Computed values

[r2SCAN+SOC] cubic ordered AlSb0.125As0.875 (space group #216), hole transport: thermoelectric power at 300 K and a carrier density of 1e+18 cm⁻³ = 470 μV/K, thermoelectric power at 300 K and a carrier density of 1e+19 cm⁻³ = 276 μV/K, thermoelectric power at 300 K and a carrier density of 1e+20 cm⁻³ = 115 μV/K, thermoelectric power at 300 K and a carrier density of 1e+21 cm⁻³ = 42 μV/K